Task: estimate the r2SCAN+rVV10 result for Cs5P2I(111) (I4/mcm).
Answer: surface energy 0.28 J/m²